Simulation summary

Pd₁₀CaP₃ [Fm3̄m]
functional: r²SCAN
interband imaginary permittivity ε″ at 0.5 eV: 104
interband imaginary permittivity ε″ at 0.75 eV: 44
interband imaginary permittivity ε″ at 1 eV: 34
interband imaginary permittivity ε″ at 1.25 eV: 31
interband imaginary permittivity ε″ at 1.5 eV: 28
interband imaginary permittivity ε″ at 2 eV: 17

PaH2Te [Pmmn]
functional: r²SCAN
interband imaginary permittivity ε″ at 0.5 eV: 10
interband imaginary permittivity ε″ at 0.75 eV: 7.6
interband imaginary permittivity ε″ at 1 eV: 5.4
interband imaginary permittivity ε″ at 1.25 eV: 3.0
interband imaginary permittivity ε″ at 1.5 eV: 2.7
interband imaginary permittivity ε″ at 2 eV: 4.1